linear response in PBEsol predicts that NaCl-type BiY has an EPC constant λ of 0.12.
linear response in PBEsol gives BeNbSi in P6₃/mmc, No. 194 an EPC constant λ of 0.40.
linear response in PBEsol gives ThSbSe in P4/nmm, No. 129 an EPC constant λ of 0.28.
linear response in PBEsol predicts that ZnSrNa₂ in P4mm, No. 99 has an EPC constant λ of 0.24.